Computed values

Task: estimate the HSE06+D3(BJ) result for stibnite diantimony trisulfide in Pnma (-1.5% uniaxial strain along [001]).
Answer: theoretical band gap 1.80 eV
In experiments on unstrained Sb2S3 (Pnma), the band gap is 1.7 eV (0 K).

Task: estimate the r²SCANh result for Mg$_2$Cd$_2$ZnS$_5$ in R3m.
Answer: theoretical band gap 2.09 eV

Task: estimate the PBEsol result for TiSnPt2S8 in C2/m (-0.8% uniaxial strain along [001]).
Answer: theoretical band gap 0.29 eV

Task: estimate the HSE06+D3 result for C2H10N2OS3W in P21/c.
Answer: theoretical band gap 3.54 eV

Q: What does r2SCAN give for HfZr$_2$MoN$_4$ in C2?
A: The theoretical band gap is 0.00 eV.

Task: estimate the N12 result for LaScSb in I4/mmm.
Answer: theoretical band gap 0.00 eV

Q: What does HSE06 give for ZnTlGaSe$_2$Te$_2$ in C2?
A: The theoretical band gap is 0.91 eV.

Task: estimate the HSE06 result for disodium acetylide (NaC) in I4$_1$/acd.
Answer: theoretical band gap 4.64 eV